Within PBEsol, a 2D form of ordered Hf0.75Ti0.25S2 (in-plane εxx = εyy = +3%) is found to have a CBM depth below vacuum of 5.60 eV.

A 2D form of ordered PbSe0.5Te0.5 was studied in LDA, where its CBM depth below vacuum equals 3.89 eV.

Within r²SCAN, a 2D form of indium telluride InTe (at the lattice parameters of InSe) is found to have a CBM depth below vacuum of 3.62 eV.

Within TPSS, a 2D form of Bi2Ge2Se5 is found to have a CBM depth below vacuum of 4.88 eV.

A 2D form of tungsten sulfide WS2 (in-plane εxx = εyy = -0.5%) was studied in PBEsol, where its CBM depth below vacuum equals 3.73 eV.

Within r²SCAN, a 2D form of C3NH5I (at the lattice parameters of C3NH5Br) is found to have a CBM depth below vacuum of 2.80 eV.

Within r²SCAN, a 2D form of S3Sb2 (uniaxial strain of -0.8% parallel to the shortest primitive vector) is found to have a CBM depth below vacuum of 4.00 eV.

A sheet of Mo2S2SeTe (+2.4% biaxial strain in its plane) was studied in PBEsol (remark: doubtful), where its CBM depth below vacuum equals 4.51 eV.

Within rMS-RPBEl, a 2D form of FIPb is found to have a CBM depth below vacuum of 3.84 eV.

Within SCAN+rVV10, a 2D form of BiGeSbSe4 (remark: doubtful) is found to have a CBM depth below vacuum of 5.68 eV.

Within LAK, a 2D form of S2Sb2Se (in-plane εxx = εyy = +3%) is found to have a CBM depth below vacuum of 4.33 eV.

Within LDA, a 2D form of CrPS4 is found to have a CBM depth below vacuum of 5.05 eV.

A 2D form of ordered In0.75Ga0.25Te (uniaxial strain of -0.75% parallel to the shortest primitive vector) was studied in HSE06@PBE, where its CBM depth below vacuum equals 3.74 eV.

A sheet of In2TeSe was studied in r²SCAN (remark: doubtful), where its CBM depth below vacuum equals 4.39 eV.

A 2D form of Ga2InSe2Te (uniaxial strain εyy = +3%, y in-plane and ⊥ shortest lattice vector) was studied in r²SCAN (remark: doubtful), where its CBM depth below vacuum equals 4.02 eV.

A 2D form of tungsten molybdenum sulfide WMo2S6 was studied in r²SCAN, where its CBM depth below vacuum equals 4.41 eV.

Within LDA, a 2D form of ordered As2S1.5Te1.5 (in-plane εxx = εyy = -3%) (remark: doubtful) is found to have a CBM depth below vacuum of 4.83 eV.

Within optB88-vdW, a 2D form of MoS3TeW (in-plane εxx = εyy = +3.2%) (remark: doubtful) is found to have a CBM depth below vacuum of 5.14 eV.

A 2D form of ordered SnSe0.5Te0.5 (in-plane εxx = εyy = +2.4%) was studied in r²SCAN-L, where its CBM depth below vacuum equals 3.50 eV.

A 2D form of tin sulfide SnS was studied in r²SCAN (remark: doubtful: it relaxed to a cell whose proportions differ from the given one's by over 8%), where its CBM depth below vacuum equals 3.11 eV.

Within r²SCAN, a sheet of CdPb5O6 (on the lattice of CdSn5O6) (remark: doubtful) is found to have a CBM depth below vacuum of 2.43 eV.

A 2D form of plutonium chloride PuCl3 was studied in r²SCAN, where its CBM depth below vacuum equals 5.49 eV.

A sheet of In2BrI was studied in PBEsol+D3(BJ)+U (remark: doubtful), where its CBM depth below vacuum equals 5.25 eV.

Within r²SCAN, a sheet of Ga2Te3 is found to have a CBM depth below vacuum of 4.36 eV.